First-principles data

## a free-standing (111) film of 3 cation layers cut from polar orthorhombic (Pca21) Hf0.5Zr0.5O2, polar axis c, Hf and Zr in alternate planes, with 4 × (O replaced by 2 F) on each face per 45 Å² cell
one-shot HSE06 on r2SCAN+rVV10 orbitals and geometries results
remark: not checked against measurements; it may have no barrier to the lower form; only metastable; the k-mesh can miss a band edge
ionization energy at the positive polar face: 10.25 eV
IE of the P⁻ face: 10.08 eV
E_ea (positively polarised face): 4.12 eV
P− surface electron affinity: 3.95 eV
computed energy band gap (counting any surface states): 6.13 eV